Calculated properties

formula & space group & case & method & computed smallest direct gap [eV] \\
\hline
La$_{2}$Li$_{2}$Si$_{3}$O$_{10}$ & I4/mmm, #139 & - & mBJ & 4.128 \\
YScAl2O6 & P-3m1 & -1.2% biaxial strain in the (10-10) plane & hybrid DFT (HSE06) & 6.071 \\